Formula & Symmetry & Functional & Remark & Energy of mixing from TiFe2Si and TiRu2Si in the Fm-3m structure [meV/atom] \\
\hline
Ti3Fe2Ru4Si3 & Imm2 & HSE06 & doubtful: it includes the strain energy of another functional's geometry & 26.05 \\
Ti$_3$FeRu$_5$Si$_3$ & Imm2, #44 & r²SCAN+rVV10 & - & 19.14 \\